DFT results

Ga5 In2 P1 Sb6 (No. 160) | DFT-PBEsol | E_f -0.08 eV/atom
Zr4ZnCdC (P-1) | DFT-PBEsol | E_f -0.41 eV/atom
Cu4 In3 Ni4 Pd1 (No. 156) | DFT-r2SCAN | E_f -0.02 eV/atom
As1 Ba1 Sr1 (No. 139) | LAK (remark: doubtful: it includes the strain energy of another functional's geometry) | E_f -0.88 eV/atom
Mn6Bi2P (P-62m) | MACE-MPA-0 (machine-learned potential) | E_f 0.09 eV/atom
F6 Hg1 Zr1 (No. 163) | WC (remark: doubtful: it includes the strain energy of another functional's geometry) | E_f -2.85 eV/atom
Co1 Mn3 Si2 V2 (No. 160) | r2SCAN+rVV10 | E_f -0.49 eV/atom
Ga4 Se3 Te1 (No. 8) | rev-vdW-DF2 | E_f -0.49 eV/atom
Ga3 Ir4 Zn1 (No. 123) | DFT (LDA) (remark: doubtful: it includes the strain energy of another functional's geometry) | E_f -0.38 eV/atom
Al1 Lu1 O3 (No. 167) | DFT (LDA) (remark: doubtful: it includes the strain energy of another functional's geometry) | E_f -3.35 eV/atom
Al2 B2 Ga1 P5 (No. 160) | r2SCAN+D3(BJ) | E_f -0.34 eV/atom
Ba1 Ni2 Pd3 (No. 191) | DFT-r2SCAN | E_f -0.18 eV/atom
Al1 B2 N1 Sb2 (No. 156) | DFT-PBEsol | E_f 0.03 eV/atom
hafnium pentatelluride (HfTe5) (No. 63) | BEEF-vdW | E_f -0.41 eV/atom
Hg1 Pb1 Se3 Sn1 (No. 44) | DFT-r2SCAN | E_f -0.38 eV/atom
Sr2FeZnO6 (Fm-3m) | DFT-PBEsol | E_f -1.93 eV/atom
Co2 Fe1 Mn3 Ni6 (No. 25) | DFT-PBEsol | E_f -0.01 eV/atom
vanadium dioxide (VO2) (No. 141) | BEEF-vdW | E_f -2.34 eV/atom; vs measured: VO2 (alpha, monoclinic, P21/c): formation enthalpy = -717.6 kJ/mol, or -2.479 eV/atom (298 K)
Al1 C2 Ge1 Mo4 (No. 187) | mBEEF | E_f -0.09 eV/atom
Hg1 In4 S3 (No. 13) | SG4 (remark: doubtful: it includes the strain energy of another functional's geometry) | E_f -0.30 eV/atom
Cr5 Ru3 (No. 65) | DFT-PBEsol | E_f 0.17 eV/atom
Al5 Au3 (No. 47) | DFT-HSE06 (remark: doubtful: it includes the strain energy of another functional's geometry) | E_f -0.17 eV/atom
Ga2 Mg6 Zn1 (No. 189) | MS1 | E_f -0.12 eV/atom
Cu2 Ga1 Zr1 (No. 194) | PET-MAD-S 1.6 (machine-learned potential) | E_f -0.39 eV/atom
C9H3Br2NO2S (No. 15) | HSE06+D3(BJ) | E_f -0.07 eV/atom
In2 Mg3 Si3 (No. 71) | SG4 | E_f 0.01 eV/atom
Mo2InC (R3m) | DFT-PBEsol | E_f -0.07 eV/atom
Ti2Pt3Rh3 (R-3m) | rMS-RPBEl (remark: doubtful: it includes the strain energy of another functional's geometry) | E_f -0.86 eV/atom
Al2 Co3 Si1 (No. 164) | DFT (LDA) | E_f -0.68 eV/atom
Mo4IrRhNi2 (P4/mmm) | DFT (LDA) | E_f -0.12 eV/atom
Bi1 In1 Pd4 Sb2 (No. 9) | DFT-HSE06 (remark: doubtful: it includes the strain energy of another functional's geometry) | E_f -0.58 eV/atom
Al2 O6 Pb1 Zr1 (No. 155) | r2SCAN+rVV10 | E_f -2.86 eV/atom